Simulation summary

C14 YMg2 (P63/mmc) by r²SCAN -> ρph(300 K) along the best-conducting direction (r2SCAN) 37.42 uOhm cm
hexagonal MgAg3 (P63/mmc) by r²SCAN -> ρph(300 K) along the best-conducting direction (r2SCAN) 2.73 uOhm cm, r2SCAN electrical resistivity anisotropy ratio (max/min) 1.32, phonon contribution to the resistivity at 77 K (Ziman formula, r2SCAN meta-GGA) 0.61 uOhm cm, temperature coefficient of the phonon-limited resistivity at 300 K in r2SCAN 0.351 % per K, Drude mean free time of electrons at 300 K from the r2SCAN functional 23.1 fs, r2SCAN plasma frequency 8.07 eV
rhombohedral Li3Pt2 (R-3m) by r²SCAN -> ρph(300 K) along the best-conducting direction (r2SCAN) 3.40 uOhm cm, r2SCAN electrical resistivity anisotropy ratio (max/min) 7.41, phonon contribution to the resistivity at 77 K (Ziman formula, r2SCAN meta-GGA) 0.74 uOhm cm, temperature coefficient of the phonon-limited resistivity at 300 K in r2SCAN 0.374 % per K, Drude mean free time of electrons at 300 K from the r2SCAN functional 23.9 fs, r2SCAN plasma frequency 6.55 eV
hexagonal ScSnH (P-6m2) by r²SCAN -> ρph(300 K) along the best-conducting direction (r2SCAN) 17.88 uOhm cm